1. tetragonal hafnium germanate (No. 119), (100)-oriented surface, film 7.7 angstroms in thickness: GGA-PBE nearest-neighbor distance averaged over all atoms 1.876 Å, slab thickness between the outermost nuclei 6.181 Å, min. internuclear distance 1.756 Å
2. B2 LuAu, (110)-oriented surface, film 9.8 angstroms in thickness: r²SCAN nearest-neighbor distance averaged over all atoms 2.939 Å, slab thickness between the outermost nuclei 7.445 Å, min. internuclear distance 2.903 Å
3. ilmenite-type nickel titanium oxide, (0001)-oriented surface, film 9.2 angstroms in thickness: GGA-PBE nearest-neighbor distance averaged over all atoms 1.873 Å, slab thickness between the outermost nuclei 7.832 Å, min. internuclear distance 1.835 Å
4. rhombohedral antimony (No. 166), (0001)-oriented surface, film 7.4 angstroms in thickness: GGA-PBEsol nearest-neighbor distance averaged over all atoms 2.911 Å, slab thickness between the outermost nuclei 5.213 Å, min. internuclear distance 2.911 Å